At the PBEsol level, MgCd₂WO₆ [No. 146] (sheared by +1.5% between the [0001] and [112̄0] axes) (remark: without LO-TO splitting) shows a top zone-centre optical mode of 798 cm⁻¹.
At the HSE06 level, LiRbK₂OI₂ [No. 107] shows a calculated minimum vertical band gap of 3.014 eV.
According to PBEsol, Ba₂MnZn₂As₂O₂ [No. 139] ((001) biaxial strain, ε = +1%) has a lowest optical-branch frequency at the BZ center (negative for an imaginary mode) of 59.06 cm⁻¹.
According to optB88-vdW, MgTiIrZn [No. 216] has a lowest optical-branch frequency at the BZ center (negative for an imaginary mode) of 107.1 cm⁻¹.
According to MACE-MPA-0 (machine-learned potential), FeCo [No. 38] has a formation energy of 0.06 eV atom⁻¹.
At the PET-OMat-S (machine-learned potential) level, Ti₃NbAl₂Ru₆ [No. 12] shows a V/N of 14.5 Å³/atom.
According to PET-OMAD-S (machine-learned potential), CsAuZnTe₂ [No. 67] has a V/N of 33.4 Å³/atom.
At the LDA level, Li3LuSc2Te6 [P-31m] shows a formation energy of -1.24 eV atom⁻¹.